Simulation summary

Compound & Space group & Case & Functional & Remark & Result \\
\hline
TaGe2 & - & (0001)-oriented slab, thickness ~9 Å, Nb replacing the outermost Ta atoms & GGA-PBEsol & doubtful: the average over energy may be far from the value at the Fermi level itself, and can even change the other way & DOS within ~0.2 eV of EF 0.715 states/eV per atom \\
ZrS2 & P-3m1 & sheet, 1 layer & PBE+D3(BJ) & - & electron affinity (EA) 5.29 eV \\